## a Si dangling bond (backed by three Si) near the interface of nitrided SiO2 on Si(001), 1.4 Å into the Si from interface 1, Fermi level at the VBM of Si, against H2 molecules
r²SCAN results
remark: one site in one model; not checked against measurements
formation energy relative to the H-passivated site (q = +1): 1.47 eV
formation energy relative to the H-passivated site (q = 0): 1.14 eV
formation energy relative to the H-passivated site (q = -1): 1.71 eV

## reaction Mo(acac)3(g) + 3/2 SiH(CH3)3(g) → Mo(s) + 3 CH3CHCHC(CH3)O(g) + 3/2 SiH2(CH3)2(g) + 3/2 CO2(g), acac: acetylacetonate
ωB97M-V with measured sublimation enthalpies results
remark: this method missed its lab check
reaction enthalpy at 298 K: 2.67 eV

## the reaction CH3CH(CH3)NCCH2* → CH3C(CH3)NCCH2* + H* on Si-terminated CoSi2(111)
harmonic transition-state theory on optB88-vdW//rev-vdW-DF2 results
remark: the same calculation in rev-vdW-DF2 missed its lab check on barriers
base-10 logarithm of the forward reaction rate constant in s⁻¹ at 200 °C: 1.5
base-10 logarithm of the forward reaction rate constant in s⁻¹ at 300 °C: 3.5
base-10 logarithm of the forward reaction rate constant in s⁻¹ at 400 °C: 4.9
log10 of the reverse rate constant in s⁻¹ at 300 °C, per site at unit coverages: 7.4
log10 of the probability of reaction per surface impingement from the gas at 300 °C: 0.0

## amorphous InGaZnO₄ with a low mass density of 4.75 g cm⁻³, 24 Zn atoms, defect-free, melt-quenched sample 6
r²SCAN results
remark: not checked against measurements; a learned potential made the glass
initial-state Zn 1s core-electron binding energy (CEBE) relative to the mean of all Zn atoms, averaged across the 4 with bonds to 3 O: 0.79 eV
initial-state Zn 1s core-electron binding energy (CEBE) relative to the mean of all Zn atoms, averaged across the 18 with bonds to 4 O: -0.18 eV

## interfacial Cl at coincident Rh(111)/TiN(001), area per solute 1.00 nm², supercell with 16:11 surface cells, rotation angle 4.3°, in-plane strains in TiN of 2.4% and -0.8%
r²SCAN results
remark: this method missed its lab check; an idealized interface, with no sites tried inside the TiN; the host has moments that may be an artifact
change in ideal work of separation per segregant atom, Rice-Wang thermodynamic model, segregant on the TiN fracture surface (negative if embrittling): -3.65 eV
change in work of separation per unit area, solute on the TiN fracture surface: -0.58 J m-2

## Br loss from CH₃Br* to give CH₃* and Br* on the Si-terminated (101̄1) facet of hexagonal-phase MoSi₂
r2SCAN+rVV10//rev-vdW-DF2 results
remark: the same calculation in rev-vdW-DF2 missed its lab check
energy barrier for the surface reaction from the adsorbed initial state: 0.81 eV
transition-state energy referenced to the vapor-phase reactant: 0.39 eV

## gas-phase dissociative electron attachment e⁻ + SiH(OEt)3 → SiH(OEt)2⁻ + OEt
r2SCAN-D4//ωB97X-D3(BJ) results
remark: not checked against measurements; a structure keeps a stray imaginary mode
thermochemical reaction threshold ΔE(0 K): 3.71 eV

## a regular Hf-O bond near the interface of amorphous HfO2 on monolayer WS2, 2.2 Å into the amorphous HfO2 from interface 1, total charge 0, reaction: Hf-O + H2 → Hf-H + H-O
r2SCAN+rVV10 results
remark: one path at one site in one model; not checked against measurements
ΔE_IS vs. neutral site + H₂(g): 0.38 eV
transition-state energy relative to the isolated neutral site and gas-phase H₂: 0.99 eV
E_FS − E(site⁰) − E(H₂, gas): 0.83 eV

## clean TiN(100) surface, reaction [C5H7O2]* + Ru(tmm)(CO)3 → [C5H7O2]Ru(tmm)(CO)2* + CO (Ru(tmm)(CO)3 = tricarbonyl(trimethylenemethane)ruthenium) at a full inhibitor layer of acetylacetone (enol) (bound by Hacac → C5H7O2* + ½ H2; 3.4 per nm²), less one molecule per cell,, 1.78 nm² supercell
rev-vdW-DF2//r2SCAN+rVV10 results
remark: not checked against measurements; a structure isn't fully relaxed; from a constrained structure, not a true saddle
transition-state level, with the zero of energy at the separated reactants: 2.34 eV

## Zn-doped, O-deficient tetragonal ZrO₂ (P42/nmc) with Zn on 3.12% of cation sites and compensating vacancies on 1.56% of O sites, coherent with the (001) plane of the polar phase at -2% biaxial strain, in its own most stable orientation, one SQS supercell (Zr₃₁ZnO₆₃)
r2SCAN+rVV10 results
remark: not checked against measurements
smallest pseudocubic lattice constant: 4.957 Å
intermediate pseudocubic lattice parameter: 5.158 Å
largest pseudocubic lattice parameter: 5.211 Å

## monoclinic HfO₂(1̄11) with hydroxyl coverages of 2.3 OH/nm² (terminal) and 2.3 OH/nm² (bridging), reaction O-H* + SiMe2(NMe2)2 → O-SiMe2(NMe2)* + HNMe2 (first ligand exchange), 1.31 nm² surface cell
ωB97M-V//r2SCAN+rVV10 results
remark: r2SCAN+rVV10 missed its lab check on barriers; a higher saddle may lie on the way; a lower path may exist; other bonds change too; the barrier may be largely the molecule's release from another site
activation energy of the reverse reaction starting from the adsorbed products: 1.30 eV

## amorphous multicomponent oxide with In, Ga and Zn cations in a mole ratio of 5:1:6, Ga atom (bonded to 4 O at 1.80 to 1.92 Å), defect-free, melt-quenched sample 4
r²SCAN results
remark: such values missed their lab check; a learned potential made the glass
⁷¹Ga quadrupole coupling constant (C_Q): 22.2 MHz
quadrupole asymmetry parameter η: 0.30

## atomic O adsorbed on amorphous SiO2 with 4.1 F per nm², at an adsorbate coverage of 0.69 per square nanometre
ωB97M-V//r2SCAN+rVV10 results
remark: not checked against measurements; distant slab atoms move, so it may depend on the cell's size; one small patch, and a learned potential made the glass; the surface is metastable, as it has a lower form; a bond of the surface opens
adsorption energy E_ads (negative = exothermic): -1.49 eV
energy of adsorption from half an isolated O₂ molecule: 1.18 eV

## conversion of Al(N(CH₃)₂)3* and RhF₆* into Al(N(CH₃)₂)3F* and RhF₅* on aluminum/rhodium-terminated RhAl(110)
RPBE//rev-vdW-DF2 results
remark: the path may rise further; a lower minimum lies just before the saddle; only an estimate, as no saddle converged; further bonds break past the saddle; the top lies below the separated reactants or products
E_TS − E_IS, with the reactants adsorbed separately as the initial state: -0.77 eV

## a Si dangling bond (backed by two Ge and one Si) near the interface of HfO2/SiO2 on Si0.75Ge0.25(001) strained to Si, 0.6 Å into the Si0.75Ge0.25 from interface 4, the lower (001) face of Si0.75Ge0.25 against SiO2, total charge 0, reaction: Si-H + NH3 → Si-NH2 + H2
r2SCAN+rVV10 + transition-state theory with a kT/h prefactor results
remark: one path at one site in one model; the bonds that change differ from those named; an end point may not be fully relaxed; more than one step, with one saddle converged; not checked against measurements
order of magnitude, log10(k/s⁻¹), of the forward rate with zero-point vibrational energy correction at 125 °C: 0.1
order of magnitude, log10(k/s⁻¹), of the forward rate with zero-point vibrational energy correction at 400 °C: 5.6

## Ge in place of one Co atom 3.0 Å below the Co/Si-terminated CoSi(100) surface
rev-vdW-DF2 results
remark: this method missed its lab check on pure metals; metastable, as a structure with a displaced host atom lies over 1 eV lower
energy of segregation from the corresponding site 4.3 Å deep to this site (negative if favorable): -0.66 eV